Simulation summary

WC gives the (110) face of antifluorite lithium sulfide (Fm-3m) (12.0 Å film) (remark: doubtful: it includes the strain energy of another functional's geometry) a γ_surf of 0.6 J/m2.
HSE06 gives the (311) surface of NbMo (Fd-3m) (7.7 Å film) (remark: doubtful: it includes the strain energy of another functional's geometry) a γ_surf of 3.2 J/m2.
optB88-vdW gives the (101) face of HfTa2Ge2 (P4/mbm) (12.5 Å film) (remark: doubtful: it includes the strain energy of another functional's geometry) a γ_surf of 2.2 J/m2.
AM05 gives the (110) face of Nb5CrMn4 (P4/mmm) (8.6 Å film) (remark: doubtful: it includes the strain energy of another functional's geometry) a γ_surf of 3.1 J/m2.
LDA gives the (11-20) surface of Sn4GeTe5 (R-3m) (4.4 Å film) (remark: doubtful: it includes the strain energy of another functional's geometry) a γ_surf of 0.3 J/m2.
r²SCAN+rVV10 predicts that the (110) face of BaScAgS2Se (Cmcm) (3.8 Å film) has a γ_surf of 0.8 J/m2.
LDA predicts that the (100) face of AgIn8 (I4/mmm) (4.9 Å film) (remark: doubtful: it includes the strain energy of another functional's geometry) has a γ_surf of 0.6 J/m2.
PET-OMat-S (machine-learned potential) gives the (100) face of Ti2Co2Pd (P4/mbm) (10.1 Å film) a γ_surf of 2.0 J/m2.
r2SCAN predicts that the (001) face of Cs2PaF7 (C2/c) (3.5 Å film) has a γ_surf of 0.2 J/m2.
BEEF-vdW gives the (110) face of beta-nickel pyrophosphate (5.0 Å film) (remark: not the ground state; doubtful: it includes the strain energy of another functional's geometry) a γ_surf of 0.5 J/m2.
HSE06 predicts that the (010) surface of Mg2Ag3In (Cmmm) (20.8 Å film) (remark: doubtful: it includes the strain energy of another functional's geometry) has a γ_surf of 0.7 J/m2.
PBEsol predicts that the (010) face of La2Fe2Al2C (C2/m) (4.2 Å film) has a γ_surf of 1.5 J/m2.
PBEsol gives the (100) face of YCo4Sn6 (I-42m) (9.9 Å film) a γ_surf of 1.4 J/m2.
HSE06 predicts that the (100) face of BaPdGe3 (I4mm) (9.1 Å film) (remark: doubtful: it includes the strain energy of another functional's geometry) has a γ_surf of 0.7 J/m2.
LDA predicts that the (100) face of Cu2CdSiS4 (I-42m) (13.5 Å film) has a γ_surf of 1.1 J/m2.
r²SCAN+D3(BJ)-ATM predicts that the (100) face of ZrPd7As2 (I4/mmm) (8.1 Å film) has a γ_surf of 1.6 J/m2.
r2SCAN gives the (010) face of Ba4TeI4 (C2/m) (9.7 Å film) a γ_surf of 0.4 J/m2.
HSE12 gives the (100) face of PbCd4Te5 (Imm2) (4.6 Å film) (remark: doubtful: it includes the strain energy of another functional's geometry) a γ_surf of 0.2 J/m2.
rev-vdW-DF2 gives the (100) face of Mg3La2Pd2 (C2/m) (9.6 Å film) (remark: doubtful: it includes the strain energy of another functional's geometry) a γ_surf of 1.1 J/m2.
HSE06 predicts that the (100) surface of LaRuNiAs2 (P4/nmm) (4.2 Å film) (remark: doubtful: it includes the strain energy of another functional's geometry) has a γ_surf of 1.3 J/m2.
r²SCAN+rVV10 predicts that the (001) face of PdAu2Al6 (Immm) (6.3 Å film) (remark: doubtful: it includes the strain energy of another functional's geometry) has a γ_surf of 1.5 J/m2.
LDA gives the (10-10) surface of Y3PtZn3Si2 (P-62m) (5.9 Å film) (remark: doubtful: it includes the strain energy of another functional's geometry) a γ_surf of 1.7 J/m2.
PET-MAD-S 1.6 (machine-learned potential) predicts that the (111) face of Sr2Ca6Ir (Fm-3m) (6.5 Å film) has a γ_surf of 0.4 J/m2.
PBEsol gives the (0001) face of Na3ScBr6 (P-31c) (6.5 Å film) a γ_surf of 0.1 J/m2.